First-principles data

With SevenNet-0 (machine-learned potential), we obtain for Cs4CuO2RbTe [P4/mmm, #123] a volume of 38 Å³/atom.